First-principles data

Within ωB97M-V/SMD//B3LYP-D4, the wet-etch step in which aqueous OH⁻ breaks the Y-O bond of the Y2O3 cluster model Y(OH)F(H2O)-OY(OH)2(H2O) (explicit solvation by 3 extra waters, 1 molar etchant, hydrolytic mechanism) (remark: this method missed its lab check; the change with temperature is unreliable; the metal has fewer neighbors than in many solids, so may react far more easily than its film; the metal may hold too few waters; ωB97M-V's barriers on metals are below measured ones; forms with a further bridge, which can be much lower, were left out) is found to have a Gibbs energy barrier at 80 °C (largest rise from the reactants or any minimum reached first) of 43.1 kJ/mol and a log10 of the Eyring rate per bond in s⁻¹ (80 °C, 1 mol/L of etchant) of 6.5.
The I3 (T2) stacking fault on (0001) in BN (P63mc) was studied in LDA on r2SCAN geometries, where its step in an electron's potential energy across the fault (going towards the cation face) equals -0.084 eV.
Within LDA, P21/c-phase ZrO2 with 6.25% of cation sites Y, 3.12% of cation sites Ge and 1.56% of O sites vacant to compensate charge (unstressed, disorder represented by a single Zr29Y2GeO63 quasirandom cell) is found to have a mean static permittivity (at fixed strain) of 19.0, a lowest principal static permittivity (at fixed strain) of 15.9, a middle principal static permittivity (at fixed strain) of 19.7 and a highest principal static permittivity (at fixed strain) of 21.3.
Within r²SCAN, interstitial H (charge +1) in amorphous Ga-Zn oxide (Ga:Zn = 5:1) (remark: not checked against measurements; a learned potential made the glass; without the cell's charged background, about 0.2 eV higher per unit of positive charge; with the core hole its sign may differ; some sites include a lasting rearrangement of the glass) is found to have an initial-state O 1s binding-energy shift (averaged over the O other than a hydroxyl's within 4 Å of the defect, relative to the same atoms without it, mean over 8 sites) of 0.10 eV, an initial-state O 1s binding-energy shift (averaged over the O other than a hydroxyl's within 4 Å of the defect, relative to the same atoms without it, lowest of 8 sites) of -0.13 eV and an initial-state O 1s binding-energy shift (averaged over the O other than a hydroxyl's within 4 Å of the defect, relative to the same atoms without it, highest of 8 sites) of 0.31 eV.
Within PBEsol, polar orthorhombic (Pca21) HfO2 ((011) film at -3% biaxial strain, uniform polarization reversal through the tetragonal structure) (remark: not checked against measurements) is found to have a switching barrier of 62.1 meV per formula unit and a spontaneous polarization (half the charge switched along c) of 60.0 μC/cm².
Within r²SCAN, the F-O interstitial pair in Al2 Cu1 (I4/mcm) (θ-phase supercell with 96 sites, d(F–O) = 2.94 Å, no host neighbors in common, F–Al CN = 2, O–Al CN = 4) (remark: not checked against measurements) is found to have a binding energy (positive if they attract) of 0.326 eV.
Within RPBE + dilute-defect thermodynamics, Si_Ni antisite paired with an Ni interstitial in Ni1 Si1 (Pnma) (energetically most favorable configuration among those sampled) (remark: not checked against measurements) is found to have an effective (Arrhenius) formation energy at 300 °C (stoichiometric crystal) of 2.59 eV, an effective (Arrhenius) formation energy at 300 °C (0.2 at.% excess Ni) of 3.37 eV and an effective (Arrhenius) formation energy at 300 °C (0.2 at.% excess Si) of 1.49 eV.
Within r2SCAN molecular dynamics, the recoil ejection of Si(OH) from the surface of Si(111), with one OH on each top Si atom (one run with Si(OH) recoiling as a unit at an initial 7.871 eV along the outward normal, bound to the surface by 3 Si–Si bonds, its Si starting 2.15 Å below the uppermost atom, 1.15 nm² supercell at 0 K) is found to have a magnetic moment within the Si(OH)'s atomic spheres (at 113.8 fs) of 0.27 μB.
Within LAK + Landauer transport, S at the Σ5 (210)[001] symmetric tilt grain boundary in fcc Ir (substituting for Ir, 3.03 solute atoms per nm²) (remark: the same calculation in r2SCAN missed its lab check on pure metals' clean boundaries; the solute changed the boundary's structure; may not be converged) is found to have a specific resistance added to the clean boundary's of 0.369 fΩ m², a specific resistance of 0.854 fΩ m², a mean electron reflection probability of 63.3 % and a Landauer conductance per area of 0.7411 ×10¹⁵ S/m².
Within PBE0-D3(BJ)//ωB97X-D3(BJ), the gas-phase ion-pair formation e⁻ + 2-C5F8 → C2F5⁺ + CF3CC⁻ + e⁻ (parent molecule: octafluoro-2-pentyne) (remark: not checked against measurements) is found to have a thermochemical threshold energy at 0 K of 10.50 eV.
Within PBEsol on HSE06 geometries, a defect pair of a N dopant on an O site and a Si dopant on an In site in bixbyite In2O3 (Ia-3) (charge +3, spin 1/2, on the In site with 6 O at a mean 2.19 Å, about C1 symmetry, nucleus: In with 6 O at 2.12 to 2.31 Å, 3.21 Å from the atom with the most spin) (remark: the isotropic part lacks core polarization) is found to have an isotropic ¹¹⁵In hyperfine coupling a of 118 MHz and an axial ¹¹⁵In hyperfine coupling b (A∥ = a + 2b) of 7.80 MHz.
Si2 Ti1 (Cmcm) (Si-rich by 0.2 at.%) was studied in RPBE + transition-state theory with r2SCAN vibrations (remark: the same calculation in r2SCAN missed its lab check on diffusion in compounds; leaves out a mechanism that could be faster; a lower path may exist), where its Arrhenius activation energy at 300 °C of the net-transport (not tracer) diffusivity of Si (along a) equals 2.01 eV, its log10 of the net-transport (not tracer) diffusivity of Si in cm²/s at 100 °C (along a) equals -27.2, its log10 of the net-transport (not tracer) diffusivity of Si in cm²/s at 300 °C (along a) equals -17.8 and its log10 of the net-transport (not tracer) diffusivity of Si in cm²/s at 400 °C (along a) equals -15.1.
Within HSE06, wurtzite AlN with B on 4.17% of the cation sites and Gd on 4.17% of the cation sites (stress-free, one quasi-random Al44B2Gd2N48 cell) is found to have a static permittivity perpendicular to c (at fixed strain) of 8.45 and a static permittivity along c (at fixed strain) of 9.75.
Within ωB97M-V//ωB97X-D3(BJ), the gas-phase dissociative electron attachment e⁻ + HfH(NMe2)3 → Hf(NMe2)3⁻ + H (remark: not checked against measurements) is found to have a thermochemical threshold energy at 0 K of 3.52 eV.
Within DD-RSH-CAM, In on Ce's site in ceria (CeO2) (Fm-3m) is found to have a distance from the In atom to its nearest neighbour, O (charge +2) of 2.11 Å, a displacement of the In atom from the lattice site (charge +2) of 0.46 Å, a distance from the In atom to its nearest neighbour, O (charge +1) of 2.11 Å, a displacement of the In atom from the lattice site (charge +1) of 0.35 Å, a distance from the In atom to its nearest neighbour, O (charge -1) of 2.34 Å and a displacement of the In atom from the lattice site (charge -1) of 0.00 Å.
an isolated neutral Ti–Ga atom pair (lowest electronic state found, unrestricted calculation) was studied in scalar-relativistic r2SCAN, where its expectation value of S² (0.6 Å apart) equals 3.77, its expectation value of S² (0.7 Å apart) equals 3.77, its expectation value of S² (0.8 Å apart) equals 3.77, its expectation value of S² (0.9 Å apart) equals 3.77, its expectation value of S² (1 Å apart) equals 3.78 and its expectation value of S² (1.1 Å apart) equals 0.77.